{"formula": "oxygen vacancy near the SiO₂/Si(001) interface", "case": "1.5 Å into the amorphous SiO2 from interface 2, at a site bonded to 2 Si, Fermi level at the VBM of Si, against O2 molecules", "xc": "r2SCAN meta-GGA", "remark": "one site in one model; not checked against measurements", "E^f (q = 0) [eV]": 5.36}
{"formula": "Co(PF₃)₄ on Co/Si-terminated CoSi(100) in the presence of preadsorbed silicon (12.8 × 10¹⁴ atoms/cm²)", "case": "1.56 nm² cell", "xc": "r2SCAN+rVV10//rev-vdW-DF2", "remark": "the same calculation in rev-vdW-DF2 missed its lab check on clean surfaces; the slab's lower magnetic state isn't used", "E_form using solid Co and HF, PH₃ and H₂ gases as references [eV]": -9.57}
{"formula": "interstitial Cl in amorphous Ga-Zn oxide (Ga:Zn = 1:1)", "case": "at a site where it rests at charge -1 as a chloride ion, with Cl bonded to Zn at 2.32 Å, Ga at 2.63 Å, Fermi level at the conduction band minimum, against ½Cl2", "xc": "HSE06 (relaxed in HSE06)", "remark": "a learned potential made the glass; not checked against measurements; one site in one model", "defect formation energy E^f[X^q] for q = -1 [eV]": -1.36}
{"formula": "CH₃NHCH₂CH₂ on Ni(111)", "xc": "RPBE//rev-vdW-DF2", "remark": "the same calculation in rev-vdW-DF2 missed its lab check", "formation energy w.r.t. CH₄(g) + NH₃(g) + H₂(g) [eV]": 3.49}
{"formula": "N vacancy near the Si₃N₄/polar-GaN interfaces", "case": "3.3 Å into the GaN from interface 2, the N face, (000-1), of GaN against Si3N4, at a site bonded to 4 Ga, Fermi level at the VBM of GaN, against N2 molecules", "xc": "HISS", "remark": "one site in one model; not checked against measurements", "E^f (q = +3) [eV]": -1.38, "E^f (q = +2) [eV]": -0.33, "E^f (q = +1) [eV]": 0.71, "E^f (q = 0) [eV]": 4.11, "E^f (q = -1) [eV]": 7.59}
{"formula": "atomic C on the Si-terminated WSi₂(112) surface (tetragonal phase)", "xc": "r2SCAN+rVV10//rev-vdW-DF2", "remark": "the same calculation in rev-vdW-DF2 missed its lab check; the surface itself rearranges", "formation energy relative to CH₄(g) and H₂(g) [eV]": 2.36}
{"formula": "cyclo[CH2CH2CH2CHCHCH] adsorbed on Mo/N-terminated β-Mo2N(001)", "xc": "optB88-vdW//rev-vdW-DF2", "remark": "the same calculation in rev-vdW-DF2 missed its lab check", "formation energy relative to CH₄(g) and H₂(g) [eV]": 3.72}
{"formula": "N on O's site in amorphous In-Ga-Zn oxide (In:Ga:Zn = 2:3:1)", "case": "at an O site originally bonded to Ga at 1.98 Å, In at 2.14 Å, In at 2.20 Å, In at 2.28 Å, Fermi level at the conduction band minimum, against ½N2 and ½O2", "xc": "HSE06 (relaxed in HSE06)", "remark": "a learned potential made the glass; not checked against measurements, and a related check on crystals missed; one site in one model", "defect formation energy E^f[X^q] for q = +1 [eV]": 5.27, "defect formation energy E^f[X^q] for q = 0 [eV]": 5.02, "defect formation energy E^f[X^q] for q = -1 [eV]": 3.53}